First-principles data

HSE06 on r2SCAN+rVV10 geometries predicts that single-layer HfS₂ stacked on polar single-layer Ga₂S₃ with the α-In₂Se₃ structure (1×1 cell on a 1×1 polar layer, mismatch taken up by the polar layer, as its dipole flips from pointing away from HfS₂ to pointing at it) (remark: not checked against measurements) has a change in the conduction band offset (HfS2's edge minus the polar layer's) of -1.653 eV and a change in the mean electrostatic potential at HfS2's atoms relative to the polar layer's of 1.604 V. HSE06 on r2SCAN+rVV10 geometries gives a Bi₂Se₃/α-In₂Se₃ heterostructure (monolayer on polar monolayer) (1×1 cell on a 1×1 polar layer, mismatch taken up by the polar layer, as its dipole flips from pointing away from Bi₂Se₃ to pointing at it) (remark: not checked against measurements) a change in the conduction band offset (Bi2Se3's edge minus the polar layer's) of -1.419 eV and a change in the mean electrostatic potential at Bi2Se3's atoms relative to the polar layer's of 1.269 V. rev-vdW-DF2 with spin-orbit coupling predicts that single-layer SnS₂ stacked on polar single-layer Ga₂Se₃ with the α-In₂Se₃ structure (1×1 cell on a 1×1 polar layer, mismatch taken up by the polar layer, as its dipole flips from pointing away from SnS₂ to pointing at it) (remark: not checked against measurements; rough, as the gap is nearly or fully closed) has a change in the conduction band offset (SnS2's edge minus the polar layer's) of -0.550 eV and a change in the mean electrostatic potential at SnS2's atoms relative to the polar layer's of 0.521 V.